Simulation summary

Q: What does r2SCAN+rVV10 give for a Cl atom (bonded to Mo; accepting an H bond from O; one of 2 alike) of intact adsorbed MoCl5 on SiO2(101) (α-cristobalite, OSiMe3: 2.4 nm⁻², OH: 2.4 nm⁻²) (adsorbed at a surface density of 0.61 × 10¹⁴ per cm²) (remark: one of several forms of this termination)?
A: The internuclear distance of the chlorine-molybdenum bond is 2.35 Å, the H···A distance as acceptor A in O–H···A is 2.49 Å and the height z (z = 0 at the top heavy atom of the adsorbate-free surface) is -1.4 Å.